First-principles data

BEEF-vdW predicts that FeCo3 (I4/mmm) has a density of states N(E) averaged over approximately EF ± 0.4 eV of 1.044 states/eV per atom, a spin polarisation near the Fermi level of -55.98 % and a max. atomic spin moment ms of 2.551 μB.
PBEsol predicts that the Ag-In compound Ag5In (R32, no. 155) has a formation energy of 0.0 eV per atom.
r2SCAN predicts that N substituting for C (site 3 of 8) in Ta3Si5C8 (P3m1, no. 156) (doped with 12.5% nitrogen) has a length of lattice vector a of 3.156 Å, a lattice parameter c of 21.56 Å, an average of the 4 shortest interatomic distances from the doping site of 1.943 Å and a lattice volume change on a per-atom basis of -1.478 %.
LDA predicts that Cu substituting for Ru in calcium ruthenium zinc boride CaRu2Zn2B (P4/mmm, no. 123) (1 out of 8) has a density of states N(E) averaged over approximately EF ± 0.4 eV of 0.517 states/eV per atom.
PBEsol predicts that the (11-20) surface of Ru-Co-Ni compound RuCoNi2 (R-3m, no. 166) (6.3 Å thick film) has a work function of 4.6 eV.
PBEsol gives the (010) surface of CaMn2Bi2 (P21/m) (4.0 Å film) (remark: not the ground state) a ⟨dNN⟩ of 2.774 Å, a height difference between the highest and lowest nuclei in the film of 2.865 Å and a minimum distance between any two atoms of 2.574 Å.
rVV10 predicts that ZnPSeS2 (C2/m, no. 12) has a formation energy of -0.4 eV per atom.
In the lab, undoped ZnCu2SiTe4 (tetragonal, I-42m) shows a band gap of 1.47 eV. HSE06 predicts that Se substituting for Si in stannite ZnCu2SiTe4 (I-42m, no. 121) (1 out of 4) has a computed largest gap near EF of 0.586 eV and a computed gap between the highest occupied and lowest unoccupied levels of 0.586 eV.